Computed values

Crystal & System & Method & Remark & O K-edge XAS onset shift vs. the same atom in the defect-free structure [eV] & Defect-induced shift of the same atom's O K-edge absorption centroid [eV] \\
\hline
a-InGaZnO$_{4}$ cooled at a rate of 270 × 10¹² K/s & O atom (neighbours Zn at 2.00 Å (which has 4 O), In at 2.04 Å (5 O), Ga at 2.04 Å (5 O), In at 2.33 Å (5 O); 2.92 Å from the defect) at an O vacancy (charge 0; the missing O was bonded to 2 In and 2 Zn; nearest metals Zn at 1.7 Å, In at 1.9 Å, In at 2.1 Å, Zn at 2.6 Å and Zn at 3.2 Å) & r²SCAN with half a core hole & such values missed their lab check; a learned potential made the glass & -1.07 & -0.16 \\